Calculated properties

| formula | symmetry | method | result |
|---|---|---|---|
| MgNiF5 | No. 14 | r2SCAN+U | root-mean-square displacement of Mg along one axis at 298 K 0.087 Å; root-mean-square displacement of Ni along one axis at 298 K 0.070 Å; root-mean-square displacement of F along one axis at 298 K 0.106 Å |
| Cs3CdCl5 | No. 140 | r2SCAN+rVV10 | root-mean-square displacement of Cs along one axis at 298 K 0.172 Å; root-mean-square displacement of Cd along one axis at 298 K 0.162 Å; root-mean-square displacement of Cl along one axis at 298 K 0.194 Å |
| MgAl3SiO6(BO3) | Pnma | r2SCAN meta-GGA | root-mean-square displacement of Mg along one axis at 298 K 0.069 Å; root-mean-square displacement of Al along one axis at 298 K 0.059 Å; root-mean-square displacement of Si along one axis at 298 K 0.056 Å; root-mean-square displacement of B along one axis at 298 K 0.065 Å; root-mean-square displacement of O along one axis at 298 K 0.072 Å |
| Cs2UO2Br4 | No. 14 | r2SCAN+rVV10 | root-mean-square displacement of Cs along one axis at 298 K 0.177 Å; root-mean-square displacement of U along one axis at 298 K 0.143 Å; root-mean-square displacement of O along one axis at 298 K 0.179 Å; root-mean-square displacement of Br along one axis at 298 K 0.186 Å |